DFT results

Boltzmann equation in r²SCAN run on SrCuSeF in P4/nmm finished: average relative linewidth ⟨Γ/ω⟩ at 300 K from the r2SCAN phonon Boltzmann equation = 21.86 %
Boltzmann equation in r²SCAN run on Sc2InO in P63/mmc, temperature: 300, grain: 20 finished: average relative linewidth ⟨Γ/ω⟩ at 300 K from the r2SCAN phonon Boltzmann equation = 0.74 %, relative coherence contribution to the lattice thermal conductivity at 300 K (BTE, r2SCAN) = 0.60 %
Boltzmann equation in r²SCAN+rVV10 run on Zn3SeS2 in Fdd2 finished: average relative linewidth ⟨Γ/ω⟩ at 300 K from the r2SCAN phonon Boltzmann equation = 1.33 %, directionally averaged lattice thermal conductivity κL at 300 K from the r2SCAN phonon BTE = 16.05 W m⁻¹ K⁻¹
Boltzmann equation in r²SCAN run on Rb2Te2 in P-62m finished: average relative linewidth ⟨Γ/ω⟩ at 300 K from the r2SCAN phonon Boltzmann equation = 8.94 %
Boltzmann equation in r²SCAN run on Ca2Mn3O8 in C2/m, temperature: 300 finished: average relative linewidth ⟨Γ/ω⟩ at 300 K from the r2SCAN phonon Boltzmann equation = 0.90 %, relative coherence contribution to the lattice thermal conductivity at 300 K (BTE, r2SCAN) = 2.00 %
Boltzmann equation in r²SCAN run on Sc3GaO6 in Ia-3, temperature: 300 finished: average relative linewidth ⟨Γ/ω⟩ at 300 K from the r2SCAN phonon Boltzmann equation = 2.22 %
Boltzmann equation in r²SCAN+rVV10 run on As2Te2S in R-3m finished: average relative linewidth ⟨Γ/ω⟩ at 300 K from the r2SCAN phonon Boltzmann equation = 39.34 %
Boltzmann equation in r²SCAN run on Mg3BiSb in P3m1 finished: average relative linewidth ⟨Γ/ω⟩ at 300 K from the r2SCAN phonon Boltzmann equation = 9.61 %
Boltzmann equation in r²SCAN+rVV10 run on famatinite-type Cu3SbSe4, temperature: 300 finished: average relative linewidth ⟨Γ/ω⟩ at 300 K from the r2SCAN phonon Boltzmann equation = 3.27 %, relative coherence contribution to the lattice thermal conductivity at 300 K (BTE, r2SCAN) = 3.21 %
Boltzmann equation in r²SCAN run on TlBiSe2 in R-3m finished: average relative linewidth ⟨Γ/ω⟩ at 300 K from the r2SCAN phonon Boltzmann equation = 8.77 %
Boltzmann equation in r²SCAN run on Sr3NpO6 in R-3, temperature: 300 finished: average relative linewidth ⟨Γ/ω⟩ at 300 K from the r2SCAN phonon Boltzmann equation = 2.10 %, relative coherence contribution to the lattice thermal conductivity at 300 K (BTE, r2SCAN) = 5.05 %
Boltzmann equation in r²SCAN run on Ga4V2O9 in C2/m, temperature: 300 finished: average relative linewidth ⟨Γ/ω⟩ at 300 K from the r2SCAN phonon Boltzmann equation = 1.26 %, relative coherence contribution to the lattice thermal conductivity at 300 K (BTE, r2SCAN) = 4.77 %
Boltzmann equation in r²SCAN run on Cu2CdSnTe2Se2 in C2, temperature: 300 finished: average relative linewidth ⟨Γ/ω⟩ at 300 K from the r2SCAN phonon Boltzmann equation = 2.75 %, relative coherence contribution to the lattice thermal conductivity at 300 K (BTE, r2SCAN) = 2.14 %
Boltzmann equation in r²SCAN run on TlBiS2 in R-3m finished: average relative linewidth ⟨Γ/ω⟩ at 300 K from the r2SCAN phonon Boltzmann equation = 10.17 %
Boltzmann equation in r²SCAN+rVV10 run on Ba2SiTe4 in P21/m finished: average relative linewidth ⟨Γ/ω⟩ at 300 K from the r2SCAN phonon Boltzmann equation = 11.00 %
Boltzmann equation in r²SCAN run on Rb3TaO4 in Pnma finished: average relative linewidth ⟨Γ/ω⟩ at 300 K from the r2SCAN phonon Boltzmann equation = 14.29 %
Boltzmann equation in r²SCAN run on Al2GeO5 in I41/amd finished: average relative linewidth ⟨Γ/ω⟩ at 300 K from the r2SCAN phonon Boltzmann equation = 8.60 %
Boltzmann equation in r²SCAN run on TlICl4 in Fddd finished: average relative linewidth ⟨Γ/ω⟩ at 300 K from the r2SCAN phonon Boltzmann equation = 22.47 %
Boltzmann equation in r²SCAN+rVV10 run on CaGd2Te4 in C2/m, temperature: 300 finished: average relative linewidth ⟨Γ/ω⟩ at 300 K from the r2SCAN phonon Boltzmann equation = 1.20 %, relative coherence contribution to the lattice thermal conductivity at 300 K (BTE, r2SCAN) = 2.00 %
Boltzmann equation in r²SCAN run on LaCuOS in P4/nmm finished: average relative linewidth ⟨Γ/ω⟩ at 300 K from the r2SCAN phonon Boltzmann equation = 13.51 %
Boltzmann equation in r²SCAN run on zinc-blende CuBr finished: average relative linewidth ⟨Γ/ω⟩ at 300 K from the r2SCAN phonon Boltzmann equation = 20.60 %
Boltzmann equation in r²SCAN run on LiNbO3-type FeInO3, temperature: 300 finished: average relative linewidth ⟨Γ/ω⟩ at 300 K from the r2SCAN phonon Boltzmann equation = 2.11 %, relative coherence contribution to the lattice thermal conductivity at 300 K (BTE, r2SCAN) = 3.54 %
Boltzmann equation in r²SCAN run on LaAgOS in P4/nmm finished: average relative linewidth ⟨Γ/ω⟩ at 300 K from the r2SCAN phonon Boltzmann equation = 12.76 %
Boltzmann equation in r²SCAN run on Cs3TaO4 in Pnma finished: average relative linewidth ⟨Γ/ω⟩ at 300 K from the r2SCAN phonon Boltzmann equation = 21.74 %
Boltzmann equation in r²SCAN run on Ba3SrTa2O9 in P63/m finished: average relative linewidth ⟨Γ/ω⟩ at 300 K from the r2SCAN phonon Boltzmann equation = 11.24 %
Boltzmann equation in r²SCAN run on Hg2CdSe3 in Imm2, temperature: 300, grain: 20 finished: average relative linewidth ⟨Γ/ω⟩ at 300 K from the r2SCAN phonon Boltzmann equation = 7.15 %, relative coherence contribution to the lattice thermal conductivity at 300 K (BTE, r2SCAN) = 14.57 %
Boltzmann equation in r²SCAN+rVV10 run on AuGaTeSe in Cc finished: average relative linewidth ⟨Γ/ω⟩ at 300 K from the r2SCAN phonon Boltzmann equation = 13.10 %
Boltzmann equation in r²SCAN run on AgCuHgSnS4 in I-4, temperature: 300 finished: average relative linewidth ⟨Γ/ω⟩ at 300 K from the r2SCAN phonon Boltzmann equation = 4.33 %, relative coherence contribution to the lattice thermal conductivity at 300 K (BTE, r2SCAN) = 12.81 %
Boltzmann equation in r²SCAN run on rock-salt LiCl in Fm-3m finished: average relative linewidth ⟨Γ/ω⟩ at 300 K from the r2SCAN phonon Boltzmann equation = 20.39 %
Boltzmann equation in r²SCAN+rVV10 run on Cs2Cu2Sb2Se5 in P-1 finished: average relative linewidth ⟨Γ/ω⟩ at 300 K from the r2SCAN phonon Boltzmann equation = 9.28 %
Boltzmann equation in r²SCAN run on CaGeTe2 in R-3m, temperature: 300 finished: average relative linewidth ⟨Γ/ω⟩ at 300 K from the r2SCAN phonon Boltzmann equation = 26.50 %
Boltzmann equation in r²SCAN+rVV10 run on InSbSe4 in P2/m, temperature: 300 finished: average relative linewidth ⟨Γ/ω⟩ at 300 K from the r2SCAN phonon Boltzmann equation = 1.99 %, relative coherence contribution to the lattice thermal conductivity at 300 K (BTE, r2SCAN) = 2.32 %